r²SCAN gives hexagonal SrGa2 (P6/mmm) a V/N of 25.7 A^3/atom. MACE-MPA-0 (machine-learned potential) gives tetragonal ordered In0.5Ga0.5Sb (P4/mmm) a V/N of 26.5 A^3/atom. PET-MAD-S 1.6 (machine-learned potential) predicts that tetragonal Ti2HfC3 (I4/mmm) has a formation energy from the elements of -1.04 eV atom⁻¹. r2SCAN+rVV10 predicts that LiZnP (F-43m) (-2.25% uniaxial strain along [111]) has a computed lowest direct bandgap of 2.146 eV. GGA-PBEsol gives MgZn2O3 (P3m1) (+0.5% uniaxial strain along [0001]) an elastic stiffness coefficient c33 of 227.4 GPa, an elastic stiffness coefficient c44 of 34.61 GPa, an E_strain of 0.081 meV/atom, a stress along the uniaxial loading direction (positive for tension) of 0.892 GPa, a ν_VRH of 0.363 and a longitudinal wave velocity of the polycrystalline aggregate of 6.343 km s⁻¹. PET-OMAD-S (machine-learned potential) predicts that trigonal Hf2ZrC2N (P3m1) (remark: without LO-TO splitting) has a highest Γ-point phonon frequency of 648 cm^-1. r²SCAN gives hexagonal ordered TaAs0.5P0.5 (P-6m2) an elastic stiffness coefficient c33 of 416.5 GPa, an elastic stiffness coefficient c44 of 194.6 GPa, a direction-averaged Drude plasma frequency of 2.015 eV, an in-plane Drude plasma frequency of 1.734 eV, an ω_p ∥ c of 2.484 eV and a (ρλ)_avg over directions of 56.35 10⁻¹⁶ Ω m². GGA-PBEsol gives rock-salt ZnS (remark: doubtful) a N(E) within ~0.2 eV of E_F of 0.135 states/eV per atom. PET-OMat-S (machine-learned potential) gives tetragonal MoGeSi (P4/nmm) a lowest optical-branch frequency at the BZ center (negative for an imaginary mode) of 147.2 cm^-1. GGA-PBE predicts that wurtzite AlN (P6_3mc) (at 3 GPa) has a computed band gap of 4.13 eV. In experiments on AlN (2H, P63mc) at ambient pressure, the band gap is 6.2 eV (direct). GGA-PBEsol gives SnGeO4 (Cmmm) a directional harmonic mean hole mass ⟨1/m_h*⟩⁻¹ of 1.339 m₀. PET-OMAD-S (machine-learned potential) gives rhombohedral ordered Ga0.75Al0.25Sb (R3m) a bulk modulus of 48 GPa.